Calculated properties

With WC, we obtain for the (110) surface plane of CoCu3Al4 (P4/mmm, #123) (4.1 Å thick film) a N(E) within ~0.2 eV of EF of 0.457 states/eV per atom and a maximum site-projected spin moment of 0.734 μB.
Calculations on Au8Ge (I4/mmm, #139) with HISS yield a N(E) within ~0.4 eV of EF of 0.246 states/eV per atom.
With r²SCAN, we obtain for the (010) surface plane of Ca3PdCu (P21/m, #11) (8.3 Å thick film) a work function Φ of 2.93 eV.
With LDA, we obtain for barium-site lanthanum (LaBa) in BaSrBiSbO6 (R3, #146) (on 1 of 4 sublattice sites) a calculated widest DOS gap near the Fermi level EF of 1.982 eV and a calculated ε(lowest unoccupied) − ε(highest occupied) of 0.000 eV.
Calculations on arsenic-site phosphorus (PAs) (3-fold site) in MoNiAs (P-62m, #189) (on 1 of 9 sublattice sites) with LDA (remark: doubtful: it includes the strain energy of another functional's geometry) yield a substitutional energy of -1.08 eV.
With HSE12, we obtain for a slab cut parallel to the (0001) plane of elemental barium (≈14 Å thick, Ba → Eu substitution at the outermost Ba sites) (remark: doubtful: this k-mesh is coarse for a metal) a work function Φ of 2.59 eV.
With r²SCAN, we obtain for potassium-site strontium (SrK) in K2Sc2As2O (I4/mmm, #139) (on 1 of 10 sublattice sites) a lattice parameter a of 4.360 angstrom, a cell length c of 16.79 angstrom, a ⟨dNN⟩ (dopant site, 14-fold coordination) of 3.546 angstrom and a relative variation of the volume per atom of -0.854 %.
Calculations on N substituting for O in CaCu6O8 (Fm-3m) (1 in 32) with PBEsol+DMFT yield a maximum long-time d-shell magnetic moment in the paramagnetic phase of 0.459 μB and a highest instantaneous on-site magnetic moment of the d electrons of 0.891 μB.
With MS-PBEl, we obtain for a neutral magnesium-on-germanium antisite (MgGe) in YbMgGe (Pnma, #62) (24-atom host supercell, chemical potentials taken from the elemental phases) (remark: doubtful: it includes the strain energy of another functional's geometry) an energy of formation of 3.03 eV.
Calculations on the (100) surface plane of YAl3O6 (C2/c, #15) (9.6 Å thick film) with HSE06 yield a calculated min. direct gap of 4.142 eV.
Calculations on the (100) surface plane of SrZn2GeSi (I4mm, #107) (6.5 Å thick film) with r²SCAN yield a mean nearest-neighbor separation of 2.646 angstrom, a slab thickness d between the centres of the outermost atoms of 4.580 angstrom and a shortest interatomic contact of 2.445 angstrom.
Calculations on Hf2ZrS2Se4 (P3m1) with rev-vdW-DF2 yield a calculated widest DOS gap near the Fermi level EF of 0.229 eV and a calculated ε(lowest unoccupied) − ε(highest occupied) of 0.229 eV.
With PET-OMat-S (machine-learned potential), we obtain for Cd2Zn5S5Se2 (R3m, #160) a Hill-averaged shear modulus GH of 25.92 GPa, a Young's modulus E in the Hill approximation of 67.85 GPa, a C11 of 98.02 GPa, a C12 of 39.78 GPa, a C13 of 35.79 GPa and a C33 of 113.4 GPa.
With PBEsol, we obtain for the (100) surface plane of FeCoSn4 (I422, #97) (6.3 Å thick film) a mean nearest-neighbor separation of 2.539 angstrom, a slab thickness d between the centres of the outermost atoms of 5.165 angstrom and a shortest interatomic contact of 2.532 angstrom.
Calculations on a neutral vacant indium site (VIn) (site 3 of 5) in ordered BaIn3.5Al0.5 (P-4m2, #115) (simulation box of 30 atoms) with HSE06 yield a N(E) within ~0.4 eV of EF of 0.297 states/eV per atom.
With PBEsol, we obtain for the (100) surface plane of InGa3AlP5 (Imm2, #44) (3.9 Å thick film) an electron affinity of 3.79 eV.